Calculated properties

compound & space group & theory & remark & ħ²ω_p² (Drude, E ∥ a) [eV²] & squared Drude plasma frequency (ħω_p)² along c [eV²] \\
\hline
IrLi & P$\bar{6}$m2 & RPBE & not checked against measurements & 70.4 & 0.246 \\